DFT results

Within r2SCAN, the (110) surface of Ti5RhSb2 (I4/mcm) (ending in half a plane of Ti2Sb2 over 2 Ti) is found to have a change in distance of the outermost Ti atoms from the slab midplane on relaxation of -0.26 angstrom and a change in distance of the outermost Sb atoms from the slab midplane on relaxation of 0.07 angstrom.
The (111) face of FeO (C2/c, no. 15) (O-terminated, with 2 Fe beneath) was studied in r2SCAN+U, where its E_CBM − ESS (lowest unoccupied surface state) equals 0.35 eV and its azimuthally averaged tensile surface stress equals 2.3 N/m.
A nitrogen-on-gallium antisite in ordered In₀.₅Ga₀.₅N (Pmc2₁, no. 26) was studied in r2SCAN with HSE06 band edges, where its N_unpaired (q = +1) equals 1 and its N_unpaired (q = 0) equals 0.00.
Within r2SCAN, a neutral nitrogen-site vacancy in TiVN₂ (P4/mmm, no. 123) (1b site (0, 0, 0.5), under N-rich conditions) is found to have an unrelaxed formation energy E_f of 2.56 eV and a change in net magnetic moment of 0.0 μB.
The (10-14) face of SbSiSe₃ (R-3, no. 148) (Se-terminated, with Se, Sb and Si beneath, from the bulk band edges) was studied in HSE06, where its ionization potential equals 5.2 eV.
Within r2SCAN+U, the (100) face of InVF₄ (C2/c, no. 15) (terminated by a half-occupied layer of In, with F beneath) is found to have a change in distance of the outermost In atoms from the slab midplane on relaxation of -0.36 angstrom.
A mercury-on-silver antisite in wurtzite-stannite Ag₂HgSnSe₄ was studied in r2SCAN+rVV10 with HSE06 band edges, where its E(0/+) - E_VBM equals 0.43 eV and its E_CBM - E(0/+) equals 0.01 eV.
Within r2SCAN+U, AgNiF₅ (C2/c, no. 15) is found to have a formation energy per atom of -1.7 eV per atom.
Within HSE06, SnSe (Pnma) is found to have a calculated monolayer bandgap Eg of 1.62 eV.
The (010) face of FeAlO(PO₄) (P2₁/c, no. 14) (O-terminated, with AlO₂ beneath) was studied in r2SCAN+U, where its γ_surf equals 1.4 J m-2.
A dilute Ir solute in Ti4C3N (Pm-3m) was studied in r2SCAN (remark: it replaces Ti; with a chemical potential of -2.0 eV for the replaced atom), where its enthalpy of dissolution of the solute from its elemental form equals 2.13 eV.
A silicon-for-boron substitution in SrB₂S₄ (P2₁/c, no. 14) (Wyckoff position 4e at (0.47, 0.58, 0.57)) was studied in HSE06, where its E(−/+) - E_VBM equals 2.47 eV and its E_CBM - E(−/+) equals 1.36 eV.